{"formula": "cubic AlSb", "case": "Ir_Al center", "xc": "r²SCAN+rVV10 with HSE06 band edges", "zero phonon line (hole capture at charge -1) [eV]": 1.04, "relaxation energy (hole capture at charge -1) [eV]": 0.12, "mean phonon energy (hole capture at charge -1) [meV]": 27, "lower bound on the Huang Rhys factor (hole capture at charge -1)": 4.4, "classical barrier to nonradiative capture (hole capture at charge -1) [eV]": 1.85, "emission width at 300 K (hole capture at charge -1) [eV]": 0.19}
{"formula": "hfac* + CH₃OH* → Hhfac* + CH₃O* on Ir(100)", "case": "Hhfac: hexafluoroacetylacetone (enol), hfac: hexafluoroacetylacetonate", "xc": "RPBE//rev-vdW-DF2", "remark": "not checked against measurements", "reaction energy (each species adsorbed separately) [eV]": -0.08}
{"formula": "hexagonal La2O3", "sg": "P-3m1", "case": "Co on La's site, net spin 5 μB at charge +1 and 4 μB at charge 0", "xc": "HISS", "remark": "such values missed their lab check", "vertical emission energy if radiative (electron capture at charge +1) [eV]": 3.66}
{"formula": "monoclinic HfO2", "sg": "P21/c", "case": "Ba on Hf's site next to N on O's site, in its lowest form at each charge", "xc": "r2SCAN", "remark": "not checked against measurements", "transition level above valence band (+3/+2) [eV]": 0.54, "pressure coefficient of the transition level's height above the valence band (+3/+2) [meV/GPa]": -9, "pressure coefficient of the transition level's depth below the conduction band (+3/+2) [meV/GPa]": 15}